| Formula | Symmetry | Functional | Remark | Heat of formation [eV per atom] |
|---|---|---|---|---|
| CuInSn | F-43m | PET-OMat-S (machine-learned potential) | - | -0.01 |
| ZnHg2CdS4 | Cm | DFT-LDA | - | -0.52 |
| Mg5CdTeS2Se3 | Pmm2 | hybrid DFT (HSE06) | - | -1.21 |
| Sc2S2Se | Immm | PET-MAD-S 1.6 (machine-learned potential) | - | -2.13 |
| ZnMgO2 | C2/c | DFT (PBEsol) | - | -1.96 |
| Sn2Cu4Ti3 | P-62m | MACE-MPA-0 (machine-learned potential) | - | -0.12 |
| ZnK2GeO4 | I-4 | r2SCAN+D3(BJ) | - | -1.92 |
| TaCu3S2Te2 | Cmm2 | DFT-LDA | doubtful: it includes the strain energy of another functional's geometry | -0.42 |
| Sr2Ir3Ag | R-3m | DFT (PBEsol) | - | -0.15 |
| GaAlBi2 | I-42d | r2SCAN+D4 | - | 0.01 |
| AuSbS2 | Pnma | rVV10 | - | -0.15 |
| GaNaSe2 | R-3m | MS2 | doubtful: it includes the strain energy of another functional's geometry | -0.79 |